Calculated properties

the reaction MoHCp(CO)3(g) + 5 O2(g) → Mo(s) + 5 CO2(g) + 3 CO(g) + 3 H2(g) by ωB97M(2) with measured sublimation enthalpies (remark: the same calculation in ωB97M-V missed its lab check) → heat of reaction at 298 K (ΔH) -19.68 eV